Simulation summary

At the r2SCAN level, Ag3PSe4 (space group P-43m) shows a calculated Eg of 0.00 eV.
According to HSE06, RbPbTlBr6 (space group P312) ((11-20) in-plane biaxial strain of +0.75%) has a calculated Eg of 2.22 eV.
At the PBEsol level, BaTlO6I (space group P312) shows a me* of 0.47 m₀.
According to PBEsol, Pd5AuCu2 (space group I4/mmm) has an elastic constant C33 of 231.0 GPa, an elastic constant C44 of 83.50 GPa, a VRH Poisson's ratio of 0.370, a speed of sound (longitudinal, polycrystalline) of 4.577 km s⁻¹, a polycrystalline transverse sound velocity of 2.078 km s⁻¹ and a Debye temperature from elastic constants of 288.5 K.
According to r2SCAN, MgHfIr2 (space group Fm-3m) (on the lattice of MgTiIr2) has a density of states N(E) averaged over approximately EF ± 0.2 eV of 0.052 states/eV per atom.
At the GW (G0W0 from r2SCAN) level, NaLiAg2HfS4 (space group P-42m) (+2% biaxial strain in the (001) plane, other dimensions held) shows a calculated Eg of 3.02 eV.
According to TM, Co2Si2Ge (space group P-3m1) has an atomic volume of 12.2 Å3/atom.
According to MACE-MPA-0 (machine-learned potential), Cs2KRuH6 (space group Fm-3m) has a lowest ω_opt(Γ) (< 0 if imaginary) of 49.44 cm⁻¹.
At the r2SCAN level, Sc2Co3Ir (space group R-3m) (remark: doubtful: a missing or small moment may come from starting with too little spin, or none) shows an atomic volume of 13.9 Å3/atom.
At the PBEsol level, ordered CsRb0.5K0.5ClF (space group P2/m) (remark: doubtful: the cell and its end members may not have kept one structure) shows a mixing energy relative to Cs2RbKF4 and Cs2RbKCl4 in the P2/m structure of 97.18 meV per atom.
According to rSCAN, CsKCd2As2 (space group P4mm) (on the lattice of RbKCd2As2) has a calculated Eg of 0.60 eV.
According to r2SCAN, Ag2B (space group Pnnm) has a density of 8.226 g/cm^3, a ⟨dNN⟩ of 2.233 Å, a unit-cell edge length a of 4.674 Å, a unit-cell edge length b of 5.343 Å, a unit-cell parameter c of 3.662 Å and a mean bond length between the Ag site and its 3 nearest neighbours of 2.279 Å.